Within r²SCAN+SOC, Hf<sub>3</sub>Rh<sub>2</sub>In<sub>3</sub> [P31m, No. 157] is found to have a density of states within about 0.4 eV of the Fermi level of 0.415 states/eV per atom. A (1 1 0)-oriented surface of TaNi<sub>4</sub>Al<sub>5</sub> [P4/mmm, No. 123] (d<sub>slab</sub> = 8.0 Å) was studied in r2SCAN (remark: doubtful), where its density of states within about 0.2 eV of the Fermi level equals 0.582 states/eV per atom. Within LDA, Cu substituting for Co in MnCo2Al [Fm-3m] (25% Cu) is found to have a density of states within about 0.4 eV of the Fermi level of 0.687 states/eV per atom, a spin polarisation near the Fermi level of 26.52 %, a net spin moment of the cell of 8.122 μB and a largest spin moment on one atom of 2.704 μB. Within r2SCAN, Pb4TeSe3 [C2/m] is found to have a formation energy of -0.56 eV per atom. CSn<sub>3</sub> [Pmmn, No. 59] was studied in r2SCAN, where its volume equals 24.8 Å³ per atom. Within MACE-MPA-0+D3(BJ) (machine-learned potential), CrTe2I [C2/m] (remark: doubtful: it relaxed to a cell whose proportions differ from the given one's by over 8%) is found to have a shear modulus (Hill average) of 14.61 GPa, a Young's modulus (Hill average) of 36.45 GPa and a Poisson's ratio (Hill average) of 0.247. Within PET-MAD-S 1.6 (machine-learned potential), TlZnCl<sub>3</sub> [C2/m, No. 12] is found to have a lowest optical phonon at the zone centre (negative if imaginary) of 28.28 cm⁻¹. The (100) surface of NaHgPS4 [I-4] (15.9 Å film) was studied in LDA (remark: doubtful: it includes the strain energy of another functional's geometry), where its surface energy equals 0.14 J/m². Mn<sub>2</sub>CoIrNi<sub>5</sub> [Cm, No. 8] was studied in MACE-MPA-0 (machine-learned potential), where its bulk modulus equals 178 GPa. A (11-20)-oriented film of SrAl<sub>2</sub>H<sub>2</sub> (~14 Å thick, outermost H replaced by O) was studied in r2SCAN, where its work function equals 3.77 eV. K<sub>2</sub>NaGaH<sub>6</sub> [Fm-3m, No. 225] was studied in PET-OMAD-S (machine-learned potential) (remark: doubtful: the cell and its end members may not have kept one structure), where its energy of mixing from K3GaH6 and Na3GaH6 in the Fm-3m structure equals -71.08 meV/atom. The neutral point defect Va<sub>Mg</sub> in Ba<sub>2</sub>Mg<sub>2</sub>Sb<sub>2</sub>O [P6<sub>3</sub>/mmc, No. 194] (42 atoms per supercell, pure elements as reference) was studied in r2SCAN, where its formation energy equals 3.16 eV.